First-principles data

Q: What does HSE06 hybrid DFT give for HfZrCo2B6 (space group C2/m) (on the lattice of HfTiCo2B6)?
A: The D(E) averaged from about 0.4 eV below to about 0.4 eV above E$_{F}$ is 0.118 states/eV per atom.